Task: estimate the HISS result for an O vacancy with added N near the interface of amorphous HfO2 on amorphous SiO2 (0.3 Å into the amorphous HfO2 from interface 1) (remark: one site in one model; the same calculation in HSE06 missed its lab check).
Answer: (+2/+1) charge transition level above the VBM of amorphous HfO2 1.45 eV and (+1/-1) charge transition level above the VBM of amorphous HfO2 2.14 eV

Task: estimate the TASK result for V_O with added H near the a-HfO2/a-Al2O3 interface (0.1 Å into the a-Al2O3 from interface 1) (remark: one site in one model; one charge is only metastable; the glass itself may hold the carrier; the passivant doesn't stay bonded at the defect; the defect moves or rebonds away from this site; its depth differs with its charge; the same calculation in HSE06 missed its lab check).
Answer: (+4/+3) charge transition level above the VBM of amorphous HfO2 -0.68 eV